In2Ga2P3Bi [Cmm2] by PET-OMAD-S (machine-learned potential) (remark: without LO-TO splitting) -> top optical phonon 308 cm⁻¹
Al4As3Bi [P-43m] by r²SCAN (remark: without LO-TO splitting) -> top optical phonon 387 cm⁻¹
SnSi3O8 [Cmmm] by GGA-PBEsol (remark: without LO-TO splitting) -> top optical phonon 893 cm⁻¹
Nb2Pd [Fmmm], +0.5% biaxial strain in the (100) plane by r²SCAN (remark: without LO-TO splitting) -> top optical phonon 225 cm⁻¹
K2CdSnBi2 [P3m1] by HSE (remark: without LO-TO splitting) -> top optical phonon 149 cm⁻¹
BaSrLa4Zn2O10 [I422] by r²SCAN (remark: without LO-TO splitting) -> top optical phonon 633 cm⁻¹
TiCuZnAl [Pmmm] by GGA-PBEsol (remark: without LO-TO splitting) -> top optical phonon 369 cm⁻¹
BaPt2As [I-42d], -3% uniaxial strain along [110], other dimensions held by PET-OMat-S (machine-learned potential) (remark: without LO-TO splitting) -> top optical phonon 317 cm⁻¹
LiCo2P2 [I4/mmm] by SevenNet-l3i5 (machine-learned potential) (remark: without LO-TO splitting) -> top optical phonon 488 cm⁻¹
Zr2MoAu [P4/mmm] by GGA-PBEsol (remark: doubtful: differences from other cells or methods may come from unequal k-meshes, smearings or other settings; without LO-TO splitting) -> top optical phonon 228 cm⁻¹
W2S3Te [P3m1], +2% uniaxial strain along [11-20] by r2SCAN+D3(BJ) (remark: without LO-TO splitting) -> top optical phonon 423 cm⁻¹
SnPdTe3S [Cm] by HSE06+D3(BJ) (remark: doubtful; without LO-TO splitting) -> top optical phonon 241 cm⁻¹